DFT results

| Compound | Space group | System | Theory | Remark | Result |
|---|---|---|---|---|---|
| Ba₂CuO₃ | Immm | As replacing O (As_{O}) (next to 2 Cu), 1 in 15 | DFT-HSE06 | doubtful: the cells may differ in a second way, such as a distortion that only some of them made, so their differences needn't come from the stated change | average DOS within approximately ±0.4 eV of the Fermi level 0.026 states/eV per atom |
| Cd2Hg2STe3 | Cm | (010) surface, 4.5 Å film | DFT-r2SCAN | - | calculated E_g^dir 1.892 eV |
| LaScAl2 | P4/mmm | (110) surface, 10.0 Å film | DFT-r2SCAN | - | average DOS within approximately ±0.2 eV of the Fermi level 0.617 states/eV per atom |
| IrAl2 | P31m | Sn substituting for Al (13-fold site), 1 in 36 | DFT-r2SCAN | - | energy of substitution 1.55 eV |